Computed values

* Ru₂CuAl₃ in P4/mmm, tetragonal: r2SCAN (remark: doubtful: the average over energy may be far from the value at the Fermi level itself, and can even change the other way) mean density of states in a window of roughly ±0.4 eV centred on EF 0.355 states/eV per atom
* natisite-type Na₂TiGeO₅, antimony-on-germanium substitution (SbGe), 1 in every 4 substituted: HSE06 substitutional energy 3.3 eV
* Na₂CaSnBr₆ in R3, rhombohedral: HSE06 calculated largest energy gap near the Fermi level 4.243 eV, calculated energy separation between the highest filled and lowest empty states 4.243 eV
* NpNi2Ge2 in I4/mmm, (100) surface, 8.0 Å film: PBEsol (remark: not the ground state) E_vac − EF 4.1 eV
* CaWO₄(101) surface in I4₁/a, tetragonal, 4.7 Å thick film: HLE17 valence band maximum below the vacuum level 9.0 eV
* AuAg₆In₂ in C2/m, monoclinic: PBEsol cell volume per atom 18 Å³/atom
* ordered Ba₀.₇₅Sr₀.₂₅(001) surface in Cmcm, orthorhombic, 10.3 Å thick film: r2SCAN mean density of states in a window of roughly ±0.2 eV centred on EF 1.268 states/eV per atom
* ThFe₂Ge₂(101) surface in I4/mmm, tetragonal, 7.5 Å thick film: HSE03 (remark: doubtful: the cells may differ in a second way, such as a distortion that only some of them made, so their differences needn't come from the stated change) mean density of states in a window of roughly ±0.2 eV centred on EF 0.493 states/eV per atom
* FeCoNi₃(110) surface in I4mm, tetragonal, 5.2 Å thick film: HSE06 (remark: doubtful: it includes the strain energy of another functional's geometry) γ_surf 1.5 J/m2
* NaAuS2O8 in P21/c, neutral S interstitial, 48-atom cell: HSE06 calculated largest energy gap near the Fermi level 2.565 eV, calculated energy separation between the highest filled and lowest empty states 1.955 eV
* LaYCrN₄(100) surface in P2₁/m, monoclinic, 10.5 Å thick film: PBEsol CBM depth below vacuum 4.1 eV
* AuAlS₂(101) surface in P4₂/m, tetragonal, 12.5 Å thick film: r2SCAN valence band maximum below the vacuum level 6.5 eV